Simulation summary

When lead tantalum oxide (Pb3Ta2O8) in C2 is calculated with PBE+U (remark: doubtful: it relaxed to a cell whose proportions differ from the given one's by over 8%), the hole mass (harmonic mean over directions) is 1.281 m_e.
When yttrium chromium cobalt oxide (Y2CrCoO6) in P-6m2 is calculated with MACE-MPA-0 (machine-learned potential), the elastic constant C44 is 76.12 GPa.
When Mg2Ca2OF6 in Pmmn (+2% biaxial strain in the (001) plane) is calculated with DFT-PBEsol (remark: doubtful), the hole mass (harmonic mean over directions) is 8.236 m_e.
When NbBiP2I2 in P2/m is calculated with DFT (LDA) (remark: doubtful: it includes the strain energy of another functional's geometry), the formation energy is -0.14 eV per atom.
When L12 Pt3Mn (at 6 GPa) is calculated with DFT-PBEsol (remark: without LO-TO splitting), the highest zone-center phonon frequency is 222 cm⁻¹.
When indium gallium aluminum nitride (InGa2Al3N6) in P3m1 (+2.25% shear strain between [1-100] and [0001]) is calculated with DFT-PBEsol, the mean distance to the nearest neighbour is 1.925 Å, the shortest distance from Ga to its first shell of neighbours is 1.927 Å and the longest distance from Ga to its first shell of neighbours is 1.961 Å.
When GeO in P4/nmm is calculated with rev-vdW-DF2, the volume is 14.3 Å³ per atom.
We ran DFT-PBEsol on lead titanium niobium oxide (Pb2TiNbO6) in P4/mmm (at 2.5 GPa) and found that its volume is 12.5 Å³ per atom.
We ran DFT-PBEsol on CuBaF2Cl2 in R-3m (remark: doubtful) and found that its density of states within about 0.2 eV of the Fermi level is 0.499 states/eV per atom and its spin polarisation near the Fermi level is -96.43 %.
We ran mBJ on CdMg3Ge2Si2N8 in P1 (on the lattice of Mg3ZnGe2Si2N8) and found that its mean electron effective mass is 0.36 electron masses.
We ran DFT-PBEsol on zirconium molybdenum nitride (ZrMoN2) in P-6m2 (-2% biaxial strain in the (10-10) plane) (remark: doubtful) and found that its mean Fermi velocity is 2.870 10⁵ m/s.
When B2 ZnAu in Pm-3m (at 12 GPa) is calculated with DFT-PBE (remark: without LO-TO splitting), the highest zone-center phonon frequency is 166 cm⁻¹.